harmonic transition-state theory on r²SCAN+rVV10//rev-vdW-DF2 gives the reaction IrF* + H* → Ir* + HF* on Ir(100) (remark: the same calculation in rev-vdW-DF2 missed its lab check on barriers; the saddle is only one stage's, and another may be higher; DFT didn't follow the whole path) a log10 k_fwd (s⁻¹ per site, unit coverages) at 200 °C of -3.3, a log10 k_fwd (s⁻¹ per site, unit coverages) at 300 °C of -0.3, a log10 k_fwd (s⁻¹ per site, unit coverages) at 400 °C of 1.8 and a log10(k_rev/s⁻¹) at 300 °C, per site at unit coverages of 12.7. harmonic transition-state theory on optB88-vdW//rev-vdW-DF2 gives the reaction CH3C(CH2)CH2* → tmm* + H* on Hf/N-terminated HfN(100) (tmm: trimethylenemethane) (remark: the same calculation in rev-vdW-DF2 missed its lab check on barriers) a log10(k_1/s⁻¹), forward step, T = 200 °C of 1.4, a log10(k_1/s⁻¹), forward step, T = 300 °C of 3.4, a log10(k_1/s⁻¹), forward step, T = 400 °C of 4.8 and a log10(k_rev/s⁻¹) at 300 °C, per site at unit coverages of 0.2. harmonic transition-state theory on r²SCAN+rVV10//rev-vdW-DF2 predicts that the reaction Ru(acac)2(CO)2* + O* → Ru(acac)(CO)2* + CH3C(O)2CHC(CH3)O* on Ru(10-15) (acac: acetylacetonate) (remark: the same calculation in rev-vdW-DF2 missed its lab check on barriers; the barrier may be far too high, as the path may not begin at the reactant's lowest pose; DFT didn't follow the whole path) has a log10 k_fwd (s⁻¹ per site, unit coverages) at 200 °C of -3.2 and a log10 k_fwd (s⁻¹ per site, unit coverages) at 300 °C of -0.3. harmonic transition-state theory on RPBE//rev-vdW-DF2 predicts that Al(CH3)I2* → Al(CH3)I* + I* on θ-CuAl2(101) (Al/Cu-terminated) (remark: the saddle has no imaginary mode on a rigid slab; the saddle is mainly another motion than the bond's breaking) has a log10(k_1/s⁻¹), forward step, T = 200 °C of 12.1, a log10(k_1/s⁻¹), forward step, T = 300 °C of 12.1, a log10(k_1/s⁻¹), forward step, T = 400 °C of 12.1, a log10(k_rev/s⁻¹) at 300 °C, per site at unit coverages of 10.2 and a common logarithm of the reaction probability per molecule striking the surface from the gas at 300 °C of -0.1.